Calculated properties

compound; space group; case; functional; remark; result
the reaction AlH3(N(CH3)3)* → AlH3* + N(CH3)3* on Al/Sc-terminated Al3Sc(111) precovered with 3.0 (Cp) per nm²; -; 2.03 nm² cell; harmonic transition-state theory on RPBE//rev-vdW-DF2; "may include a further rebuilding of the surface; no saddle was found on the path; may be too fast, as any rise to the separated fragments isn't counted"; log₁₀ of the reaction probability per gas-surface collision at 300 °C, without blocking by the layer -7.0
vapor-phase oxidative addition (OA) step IrCl3 + CH3CH2I → Ir(C2H5)Cl3I; -; -; transition-state theory with Eckart tunneling on PBE0-D3(BJ)//ωB97X-D3(BJ); "the same calculation in ωB97M-V missed its lab check on rates; part of the path wasn't followed, so the barrier may be higher; needs a change of spin, so may be far slower; another path, which needs no crossing of spins, may set the rate; overstated, as the saddle lies below the reactants; may be far slower at low pressure; strong spin-orbit coupling is left out; backside and radical paths weren't searched"; "decadic logarithm of the infinite-pressure rate coefficient in cm³ s⁻¹ molecule⁻¹ for the singlet route at 100 °C -12.6; decadic logarithm of the infinite-pressure rate coefficient in cm³ s⁻¹ molecule⁻¹ for the singlet route at 200 °C -13.3; decadic logarithm of the infinite-pressure rate coefficient in cm³ s⁻¹ molecule⁻¹ for the singlet route at 300 °C -13.7; decadic logarithm of the infinite-pressure rate coefficient in cm³ s⁻¹ molecule⁻¹ for the singlet route at 400 °C -14.0"
SiH3Cl* → SiH3* + Cl* on Co/Si-terminated CoSi(100) with 2.6 acac per nm²; -; 1.56 nm² cell, acac: acetylacetonate; r2SCAN+rVV10//rev-vdW-DF2; "not checked against measurements; the slab's lower magnetic state isn't used"; reaction energy at infinite separation of the adsorbed species -0.08 eV
gaseous AlMe3(thf); -; name: trimethyl(tetrahydrofuran)aluminium; binary-encounter-Bethe (BEB) theory on G0W0 levels//ωB97X-D3(BJ); this method missed its lab check; peak electron-impact TICS 25.9 Å²
gaseous SiCl3(NiPr2); -; name: trichloro(diisopropylamino)silane; binary-encounter-Bethe (BEB) theory on Hartree-Fock orbitals with an ωB97M-V threshold; this method missed its lab check; peak electron-impact TICS 28.6 Å²
gas-phase proton-transfer ligand exchange between AlH(CH3)2 and (CH3)3CNH2 forming AlH((CH3)3CNH)(CH3) + CH4; -; -; transition-state theory with Eckart tunneling on PBE0-D3(BJ)//ωB97X-D3(BJ); the same calculation in ωB97M-V missed its lab check on rates; "log₁₀ of the rate coefficient in cm³ molecule⁻¹ s⁻¹ at 100 °C in the high-pressure limit -15.9; log₁₀ of the rate coefficient in cm³ molecule⁻¹ s⁻¹ at 200 °C in the high-pressure limit -15.8; log₁₀ of the rate coefficient in cm³ molecule⁻¹ s⁻¹ at 300 °C in the high-pressure limit -15.7; log₁₀ of the rate coefficient in cm³ molecule⁻¹ s⁻¹ at 400 °C in the high-pressure limit -15.6"
clean Ru(0001); -; "band of the W-F stretch of F bonded to Ru and W (mixed with the skeletal bend at W bonded to five F and three Ru; the lower in wavenumber of 2 such; one mode per cell) at the reacting site after the step WF6 → WF5* + F*, slab model with a cell area of 1.0 nm²"; r2SCAN+rVV10; "not checked against measurements; the product may have lower forms"; surface-normal component of the infrared intensity per cell 0.1 km/mol
HfO2; Pca21, no. 29; Zr-on-Hf substitution next to a Ti-on-Hf substitution, charge -2, spin 1, about C1 symmetry, nucleus: Hf with 7 O at 2.06 to 2.23 Å, 3.38 Å from the atom with the most spin; r2SCAN on HSE06 geometries; the electron may be partly the host's own; spin density integrated over the atom's Voronoi cell 0.015 electrons
the aqueous cleavage of the Ge-N bond of GeF3-NH2 (a cluster model of the oxidised surface of a nitride of Ge) by HCl; -; 3 further explicit waters, etchant at 1 mol/L, its parts already together, associative path; ωB97M-V/C-PCM//B3LYP-D4; "this method missed its lab check; in ωB97M-V/SMD it lies below a neighboring minimum, so is no barrier from that side"; G(TS2) − G(separated reactants) for H transfer at 25 °C -23.1 kJ mol⁻¹
amorphous Ga-Zn mixed oxide with a molar Ga-to-Zn ratio of 5:1; -; O atom (bonded to 3 Ga at 1.86 to 1.95 Å), quenched sample no. 3, free of defects; r2SCAN with semicore states; "such values missed their lab check; a learned potential made the glass"; ¹⁷O quadrupolar coupling constant C_Q 5.97 MHz
Si2Cl6* → 2 SiCl3* on Si-terminated TaSi2(10-12) with 15.7 nm⁻² of preadsorbed F; -; periodic surface cell of 1.53 square nanometres; harmonic transition-state theory on r2SCAN+rVV10//rev-vdW-DF2; "the same calculation in rev-vdW-DF2 missed its lab check on clean surfaces' barriers; the surface itself rearranges; the layer rearranges into a lower form than its reference; the layer has a lower arrangement that the search missed; the barrier may be far too high, as the path may not begin at the reactant's lowest pose; counts from the reactant's rearranged layer; the top may be too high, as its layer is in a higher form than the reactant's; the search may have missed a lower arrangement of the layer; may include a further rebuilding of the surface; may be too fast, as any rise to the separated fragments isn't counted; further bonds break past the saddle"; "log10(k_1/s⁻¹), forward step, T = 200 °C -35.1; log10(k_1/s⁻¹), forward step, T = 300 °C -26.8; log10(k_1/s⁻¹), forward step, T = 400 °C -20.9"
ScF3(100) at its sixfold site; -; ligand transfer F* + Hacac → acac* + HF, which hands acac to a top Sc atom (originally bonded to 6 F), 1.62 nm² cell; HSE06-D3(BJ)//r2SCAN+rVV10; "r2SCAN+rVV10 missed its lab check on barriers; a higher saddle may lie on the way; a lower path may exist; the barrier may be largely the molecule's release from another site; the saddle covers only part of the step"; "forward activation barrier starting from the adsorbed reactant 0.80 eV; relative energy of the transition state, with the separated reactants as zero -1.01 eV; activation energy of the reverse reaction, measured from the adsorbed products 0.16 eV"
the reaction AlH3(N(CH3)3)* → AlH2(N(CH3)3)* + H* on Al/Rh-terminated RhAl(110) precovered with 15.8 Al per nm²; -; 1.01 nm² cell; r2SCAN+rVV10//rev-vdW-DF2; "the same calculation in rev-vdW-DF2 missed its lab check on clean surfaces' barriers; the surface itself rearranges; an adsorbed state may be short-lived; the barrier may be too high, as the path starts above the reactants' lowest state"; transition-state energy relative to the adsorbed reactant 0.54 eV
Ruddlesden-Popper Sr5Ti4O13 with Ti-site Sn substitution (x = 2/2 per formula unit); -; lowest arrangement found, stress-free, space group Aea2; r2SCAN+rVV10; "not checked against measurements; its symmetry isn't settled"; calculated band gap 2.28 eV
gaseous Fe(CO)3(CNMe); -; name: tricarbonyl(methyl isocyanide)iron; binary-encounter-Bethe (BEB) theory on G0W0 levels//ωB97X-D3(BJ); "not checked against measurements; a ground state's spin is unsure"; "total electron impact ionisation cross-section at 8 eV 0.207 Å²; total electron impact ionisation cross-section at 10 eV 0.885 Å²; total electron impact ionisation cross-section at 12 eV 1.53 Å²; total electron impact ionisation cross-section at 15 eV 2.66 Å²; total electron impact ionisation cross-section at 20 eV 6.37 Å²; total electron impact ionisation cross-section at 30 eV 12.5 Å²"
alpha-GaN; -; Rh-on-Ga substitution, charge -1, spin 3/2, about C3v symmetry, nucleus: Ga with 4 N at 1.90 to 1.96 Å, 3.2 Å from the atom with the most spin, mean of 3 alike; DD-PBE0 on HSE06 geometries; the isotropic part lacks core polarization; "Fermi contact term for ⁶⁹Ga -0.45 MHz; axial hyperfine coupling constant b of ⁶⁹Ga (with A∥ = a + 2b) -0.60 MHz"
RuAl; Pm-3m; Bi migration by the vacancy mechanism, on Ru's site, paired with a vacancy of Ru, rich limits set by the pure elements or spontaneous vacancies, ignoring other compounds; PBEsol on r2SCAN geometries; "the same calculation in r2SCAN missed its lab check; may not be converged with the cell's size; an upper bound; diffusion in real samples may be far faster"; "activation energy of diffusion with equilibrium vacancies, Ru-rich 4.02 eV; activation energy of diffusion with equilibrium vacancies, Al-rich 2.77 eV"
the reactant complex of the gas-phase protolysis MoI4 + HN(CH3)2 → Mo(N(CH3)2)I3 + HI; -; triplet; ωB97X-D3(BJ); -; "entropy difference ΔS vs. free reactants (298 K, 1 bar) -167.2 J/(mol K); total Hirshfeld charge of the reactant 1 fragment -0.16 e; integrated spin density on the atoms of reactant 1 1.96"
Ge(111) with a monolayer of H (one on each outermost Ge atom); -; etch step (*Ge)GeBr3 → *GeBr + GeBr2(g) (GeBr2 leaving), lateral cell size: 1.25 nm²; r2SCAN+rVV10; -; "Ge-Br distance at the transition state (a bond that the reaction forms) 2.86 Å; scissile Ge–Br bond length in the transition structure 2.52 Å; TS bond distance of the Ge–Ge bond cleaved in the reaction 2.80 Å"
V2N; P-31m, no. 162; Au-on-N substitution, lowest-energy inequivalent site; PBEsol on r2SCAN geometries; not checked against measurements; dissolution energy of Au with bulk Au and N2 as reference states 8.28 eV
GeSe in non-crystalline form; -; reaction Ge-Ge + HCl → Ge-Cl + H-Ge of one molecule with one Ge-Ge bond, at one 2.59 Å bond picked for a low product, with the attacked Ge bonded to 2 Se and 1 Ge, and the leaving Ge to 3 Se and 1 Ge at angles of 107°, 116° and 122° to the bond, in the product; r2SCAN+rVV10; "a learned potential made the glass; the molecule splits at another bond first"; "interatomic distance between the attacked and leaving germanium atoms 4.13 Å; separation between the Ge under attack and the incoming molecule's Cl 2.25 Å; distance of the transferred hydrogen atom from the molecule's chlorine atom 4.90 Å; interatomic distance between the departing Ge and the migrating H 1.54 Å"
reactant complex for gas-phase abstraction from WOF4 by SiCl3 to give WOF3 and SiCl3F; -; total electron spin 1/2; r2SCAN-D4//ωB97X-D3(BJ); "not checked against measurements; strong spin-orbit coupling is left out"; ΔH(298 K) relative to separated reactants -22.7 kJ mol⁻¹
amorphous In-Ga mixed oxide with a molar In-to-Ga ratio of 1:2; -; "Ga atom (bonded to 4 O; 3.25 Å from the defect) at interstitial H (charge -1; as H on metal; nearest metals In at 1.8 Å, Ga at 1.9 Å, Ga at 2.6 Å, In at 2.7 Å and Ga at 3.2 Å)"; HSE06 on r2SCAN geometries; "such values missed their lab check; a learned potential made the glass; usually not the lowest form at this charge"; quadrupole interaction constant C_Q of the ⁷¹Ga nucleus -10.2 MHz
InN(11-20) clean surface; -; "reaction GeH4(g) → GeH3* + H* (dissociative adsorption; GeH3 goes to the N atom and H to the In atom) at two bonded surface atoms (bare In and bare N), 1.40 nm² simulation cell"; r2SCAN+rVV10; not checked against measurements; "adsorption energy before reaction (negative if bound) -0.52 eV; E(product) − E(separated reactants) -1.58 eV"
amorphous In-Ga mixed oxide with a molar In-to-Ga ratio of 1:1; -; "In atom (bonded to 6 O; 3.03 Å from the defect) at an O vacancy holding two H (charge +2; as one H on metal and a hydroxyl; the missing O was bonded to 2 In and 1 Ga; nearest metals Ga at 1.8 Å, In at 2.3 Å, In at 2.9 Å, In at 3.7 Å and Ga at 3.7 Å)"; r2SCAN meta-GGA; "such values missed their lab check, which had only other elements; a learned potential made the glass"; "¹¹⁵In nuclear quadrupole coupling constant (C_Q) 166 MHz; EFG asymmetry parameter η 0.44"
amorphous Ga-Zn mixed oxide with a molar Ga-to-Zn ratio of 1:2; -; "Zn atom (bonded to 4 O; to 5 O without the defect; 2.28 Å from the defect) at an O vacancy (charge +2; the missing O was bonded to 1 Ga and 3 Zn; nearest metals Zn at 2.1 Å, Zn at 2.3 Å, Zn at 2.5 Å, Ga at 3.1 Å and Zn at 3.3 Å)"; r2SCAN meta-GGA; "such values missed their lab check; a learned potential made the glass; includes a lasting rearrangement of the glass"; "⁶⁷Zn quadrupole coupling C_Q (eQV_zz/h) 18.2 MHz; EFG asymmetry parameter η 0.12"
Ag atom inserted into amorphous Al3O3N; -; 0 charge state, average over supercells; r2SCAN+rVV10 on r2SCAN geometries; "not checked against measurements; a learned potential made the glass"; migration energy barrier to a distance of 10 Å, referenced to the lowest site 2.32 eV
excess oxygen atom in a-TaB2; -; zero-point energy omitted, average of the model structures; r2SCAN meta-GGA; "not checked against measurements; a most stable site has a host atom moved to another place, and a lower one may have been missed; a learned potential made the glass"; solution energy per atom at the most stable site relative to triplet O2 gas -2.47 eV
Hf(NMe2)4 adsorbed on bare anatase TiO2(001); -; molecularly adsorbed at 0.78 per nm²; r2SCAN+rVV10; "the real surface's reconstruction is left out; the surface is metastable, as it has a lower form; at best metastable, as a reacted form is lower in r2SCAN+rVV10; a bond of the surface opens"; "slab deformation energy 2.74 eV; ΔE_def of the adsorbate 3.66 eV; interaction energy between the deformed adsorbate and the deformed surface -11.13 eV; E_c^nl contribution to E_ads -0.91 eV"
bilayer of GaSe-type GaInSe2 (Se-Ga-In-Se from the bottom) on SnSe2 sliding from AbC AbbA to AbC BccB stacking; -; stacking listed bottom to top, anions in uppercase, layers strained to a common in-plane lattice constant; DFT-LDA; "not checked against measurements; the LDA lacks long-range dispersion"; interlayer binding energy (in AbC AbbA stacking) 11.60 meV/Å²
Cu2O; Pn-3m; Na on Cu's site next to Zn on Cu's site, charge +1, atom: O with 1 Zn at 1.83 Å, 2 Cu at 1.83 Å and 1 Na at 2.12 Å, 1.8 Å from the defect; PBEsol ΔSCF on r2SCAN geometries; such values missed their lab check; ΔE_B(O 1s) relative to the perfect crystal -0.02 eV
amorphous In-Ga-Zn oxide (In:Ga:Zn = 2:2:1); -; O atom (neighbours Zn at 2.05 Å (which has 4 O), In at 2.14 Å (6 O), In at 2.15 Å (5 O), In at 2.18 Å (6 O)), defect-free, quenched sample 8, 1 eV broadening, energy scale calibrated to ZnO's measured peak; LAK with a full core hole on r2SCAN geometries; "such values missed their lab check; a learned potential made the glass"; "oxygen K-edge photoabsorption onset (defined by σ reaching 0.25 Mb) 531.72 eV; O K-edge XAS centroid (528–548 eV) 538.34 eV; oxygen K-edge absorption peak energy (1st of 2 peaks) 534.0 eV; O K-edge absorption peak energy (2nd of 2 peaks) 539.1 eV"